r2SCAN meta-GGA predicts that Co at the Σ9 (221)[1-10] symmetric tilt grain boundary in fcc Rh (substituting for Rh 3.6 Å from the boundary plane, one solute atom per 0.87 nm²) (remark: this method missed its lab check) has a solute segregation energy, referenced to a substitutional site in bulk Rh (negative values favour segregation) of -0.08 eV.